DFT results

SrAu<sub>2</sub>Al in Pnma was studied in DFT-r2SCAN, where its computed band gap with spin-orbit coupling equals 0.00 eV.
Within DFT-r2SCAN, Lu3Ru2Ge3 in Cmcm is found to have a mean interband ε2 from 800 to 2500 nm of 25.
YZrMn<sub>4</sub>Ge<sub>4</sub> in P4/mmm was studied in DFT-r2SCAN, where its field gradient Vzz (Mn) equals 0.57 ×10²¹ V/m², its field gradient's asymmetry (Mn) equals 0.01, its quadrupole coupling size (Mn) equals 4.58 MHz and its highest NQR line (Mn) equals 1.38 MHz.
Within DFT-r2SCAN, Sr<sub>2</sub>In<sub>5</sub>Sn<sub>4</sub> in C2/m is found to have a states at the Fermi level per eV per atom of its element (Sr 4d) of 0.25, a states at the Fermi level per eV per atom of its element (In 5s) of 0.11, a states at the Fermi level per eV per atom of its element (In 5p) of 0.22, a states at the Fermi level per eV per atom of its element (Sn 5s) of 0.049 and a states at the Fermi level per eV per atom of its element (Sn 5p) of 0.40.
Within DFT-r2SCAN, TiMn<sub>6</sub>Si<sub>6</sub> in P6/mmm is found to have a nearest neighbours (Mn–Si) of 2.41 Å, a nearest neighbours (Si–Si) of 2.51 Å and a nearest neighbours (Ti–Si) of 2.65 Å.
NaPb2BiCl8 in P2/m was studied in r²SCAN+rVV10, where its energy of formation equals -1.46 eV per atom.
Within DFT-r2SCAN, Y<sub>3</sub>ZnS<sub>2</sub> in Immm is found to have a permittivity at 633 nm (ε1) of 0.62 and a permittivity at 633 nm (ε2) of 13.
Within r²SCAN+rVV10, Ba<sub>6</sub>PN<sub>2</sub>F<sub>3</sub> in C2/m is found to have a mean Bader basin volume (Ba) of 27.3 Å³, a mean Bader basin volume (P) of 37.6 Å³, a mean Bader basin volume (N) of 20.6 Å³ and a mean Bader basin volume (F) of 17.0 Å³.